Calculated properties

InAl2BSb4 (P-4m2), at the lattice parameters of InGa2BSb4 by HSE06 → calculated smallest direct gap 0.450 eV